DFT results

polar orthorhombic (Pca21) Hf0.5Zr0.5O2 with Si on 6.25% of the cation sites, (001) film at -3% biaxial strain, one quasi-random Hf15Zr15Si2O64 cell, single domain, axis 1 the long one and 3 along the polarization as counted from fluorite / r²SCAN+rVV10 / clamped-ion elastic stiffness C33 443 GPa